crystal & symmetry & case & method & result \\
\hline
HgBeMg₂Te₄ & P4̄2m, #111 & - & DD-RSH-CAM & computed E_gap 2.0 eV \\
ZnCdMgO₃ & P3m1, #156 & [11̄00] axis strained by +1.5%, remaining dimensions unchanged & LDA+U & computed lowest direct band-gap energy E_dir 0.577 eV \\